Computed values

## Zr₅GaSn₂(100) (I4/mcm), film thickness 11.1 Å
r2SCAN results
mean nearest-neighbour distance: 2.843 Å
geometric slab thickness excluding atomic radii: 9.826 Å
minimum interatomic distance: 2.761 Å

## Sb₂SeTe₂ (P1̄), 2D slab, 1 ML
r2SCAN+D3(BJ) results
mean nearest-neighbour distance: 2.919 Å
thickness between the outermost atoms: 7.414 Å
a-axis lattice constant: 4.180 Å
b lattice parameter: 11.06 Å

## BaRu₂Ge₂(100) (Fddd), film thickness 11.0 Å
r2SCAN results
mean nearest-neighbour distance: 2.577 Å
geometric slab thickness excluding atomic radii: 9.564 Å
minimum interatomic distance: 2.337 Å

## BeZnTe₂(010) (Pna2₁), film thickness 12.4 Å
HSE06 results
mean nearest-neighbour distance: 2.458 Å
geometric slab thickness excluding atomic radii: 10.93 Å
minimum interatomic distance: 2.347 Å